Formula  Symmetry  System  Theory  Remark  Result
L10 InMg  -  after r2SCAN structural relaxation  HSE  -  specific Sharvin conductance, (001) plane 0.863 ×10¹⁵ S/m²; specific Sharvin conductance, (100) plane 0.925 ×10¹⁵ S/m²; specific Sharvin conductance, (110) plane 1.01 ×10¹⁵ S/m²; specific Sharvin conductance, (101) plane 0.909 ×10¹⁵ S/m²; specific Sharvin conductance, (111) plane 0.997 ×10¹⁵ S/m²
hexagonal PbZnCa  No. 194  after r2SCAN structural relaxation  r²SCAN  -  specific Sharvin conductance, (0001) plane 0.0321 ×10¹⁵ S/m²; specific Sharvin conductance, (101̄0) plane 0.0788 ×10¹⁵ S/m²; specific Sharvin conductance, (112̄0) plane 0.0809 ×10¹⁵ S/m²; specific Sharvin conductance, (101̄1) plane 0.0729 ×10¹⁵ S/m²
orthorhombic CuZrGe  No. 62  after r2SCAN structural relaxation, unit cell with b < a < c  GGA-PBEsol  -  specific Sharvin conductance, (001) plane 0.315 ×10¹⁵ S/m²; specific Sharvin conductance, (100) plane 0.462 ×10¹⁵ S/m²; specific Sharvin conductance, (010) plane 0.327 ×10¹⁵ S/m²; specific Sharvin conductance, (110) plane 0.357 ×10¹⁵ S/m²; specific Sharvin conductance, (101) plane 0.427 ×10¹⁵ S/m²; specific Sharvin conductance, (011) plane 0.330 ×10¹⁵ S/m²
orthorhombic CoYSi₂  No. 63  geometry optimized at the r²SCAN level, axis convention c < a < b  r2SCAN+SOC  -  specific Sharvin conductance, (111) plane 0.683 ×10¹⁵ S/m²
orthorhombic Pd₂Y₃Si₃  No. 63  r²SCAN geometry, a < b < c setting  HSE  -  specific Sharvin conductance, (001) plane 0.123 ×10¹⁵ S/m²; specific Sharvin conductance, (100) plane 0.267 ×10¹⁵ S/m²; specific Sharvin conductance, (010) plane 0.275 ×10¹⁵ S/m²; specific Sharvin conductance, (110) plane 0.262 ×10¹⁵ S/m²; specific Sharvin conductance, (101) plane 0.258 ×10¹⁵ S/m²; specific Sharvin conductance, (011) plane 0.227 ×10¹⁵ S/m²
orthorhombic cobalt monoboride  No. 62  r²SCAN geometry, b < c < a setting  LAK  it has a gap, or nearly one, in some functional, so may be no metal  specific Sharvin conductance, (111) plane 0.0566 ×10¹⁵ S/m²
orthorhombic Hg₂K  No. 74  r²SCAN geometry, a < b < c setting  GGA-PBEsol  -  specific Sharvin conductance, (001) plane 0.379 ×10¹⁵ S/m²; specific Sharvin conductance, (100) plane 0.428 ×10¹⁵ S/m²; specific Sharvin conductance, (010) plane 0.456 ×10¹⁵ S/m²; specific Sharvin conductance, (110) plane 0.435 ×10¹⁵ S/m²; specific Sharvin conductance, (101) plane 0.409 ×10¹⁵ S/m²; specific Sharvin conductance, (011) plane 0.404 ×10¹⁵ S/m²
monoclinic Mo₃Al₈  No. 12  -  GGA-PBEsol  not checked against measurements; it has a gap in HSE06, so may be no metal  specific Sharvin conductance, (001) plane 0.0203 ×10¹⁵ S/m²; specific Sharvin conductance, (100) plane 0.0237 ×10¹⁵ S/m²; specific Sharvin conductance, (010) plane 0.0167 ×10¹⁵ S/m²; specific Sharvin conductance, (110) plane 0.0177 ×10¹⁵ S/m²; specific Sharvin conductance, (101) plane 0.0228 ×10¹⁵ S/m²; specific Sharvin conductance, (011) plane 0.0173 ×10¹⁵ S/m²
tetragonal LuB₂C₂  No. 127  after r2SCAN structural relaxation  r²SCAN  -  specific Sharvin conductance, (001) plane 0.537 ×10¹⁵ S/m²; specific Sharvin conductance, (100) plane 0.488 ×10¹⁵ S/m²; specific Sharvin conductance, (110) plane 0.492 ×10¹⁵ S/m²; specific Sharvin conductance, (101) plane 0.495 ×10¹⁵ S/m²; specific Sharvin conductance, (111) plane 0.494 ×10¹⁵ S/m²
hexagonal Ga₅Ta₆  No. 194  after r2SCAN structural relaxation  GGA-PBEsol  -  specific Sharvin conductance, (0001) plane 0.399 ×10¹⁵ S/m²; specific Sharvin conductance, (101̄0) plane 0.314 ×10¹⁵ S/m²; specific Sharvin conductance, (112̄0) plane 0.316 ×10¹⁵ S/m²; specific Sharvin conductance, (101̄1) plane 0.385 ×10¹⁵ S/m²
Ca3Al2Ge2  Immm  r2SCAN structure, axes a < b < c  r²SCAN  -  specific Sharvin conductance, (111) plane 0.250 ×10¹⁵ S/m²
LaRhGe2  Cmcm  r2SCAN structure, axes c < a < b  LAK  -  specific Sharvin conductance, (001) plane 0.638 ×10¹⁵ S/m²; specific Sharvin conductance, (100) plane 0.557 ×10¹⁵ S/m²; specific Sharvin conductance, (010) plane 0.258 ×10¹⁵ S/m²; specific Sharvin conductance, (110) plane 0.546 ×10¹⁵ S/m²; specific Sharvin conductance, (101) plane 0.594 ×10¹⁵ S/m²; specific Sharvin conductance, (011) plane 0.624 ×10¹⁵ S/m²
δ-SnAu  No. 194  -  r2SCAN+SOC  not checked against measurements  specific Sharvin conductance, (0001) plane 0.638 ×10¹⁵ S/m²; specific Sharvin conductance, (101̄0) plane 0.680 ×10¹⁵ S/m²; specific Sharvin conductance, (112̄0) plane 0.693 ×10¹⁵ S/m²; specific Sharvin conductance, (101̄1) plane 0.651 ×10¹⁵ S/m²; orientation-averaged ballistic conductance per unit area 0.653 ×10¹⁵ S/m²
MgCu2-type CaAl₂  -  -  HSE  not checked against measurements  specific Sharvin conductance, (001) plane 0.662 ×10¹⁵ S/m²; specific Sharvin conductance, (110) plane 0.658 ×10¹⁵ S/m²; specific Sharvin conductance, (111) plane 0.611 ×10¹⁵ S/m²; orientation-averaged ballistic conductance per unit area 0.655 ×10¹⁵ S/m²
hexagonal Al₂Pt₃Sr  No. 191  after r2SCAN structural relaxation  r²SCAN  -  specific Sharvin conductance, (0001) plane 0.756 ×10¹⁵ S/m²; specific Sharvin conductance, (101̄0) plane 0.266 ×10¹⁵ S/m²; specific Sharvin conductance, (112̄0) plane 0.281 ×10¹⁵ S/m²; specific Sharvin conductance, (101̄1) plane 0.642 ×10¹⁵ S/m²
orthorhombic Al₃Ni₂La  No. 63  r2SCAN-relaxed structure, c < b < a  GGA-PBEsol  -  specific Sharvin conductance, (111) plane 0.382 ×10¹⁵ S/m²